At the PET-OMat-S (machine-learned potential) level, monoclinic ordered Zr₀.₂₅Ti₀.₇₅Si₀.₇₅Ge₀.₂₅ (space group Pm, no. 6) (-1.5% biaxial strain in the (001) plane) shows a strain energy of 5.679 meV/atom and a mean in-plane normal stress in the tension-positive convention of -3.834 GPa. At the MACE-MPA-0 (machine-learned potential) level, orthorhombic LaScO₃ (space group Pnma, no. 62) (remark: without LO-TO splitting) shows a highest-frequency Γ mode without LO–TO splitting of 623 cm^-1.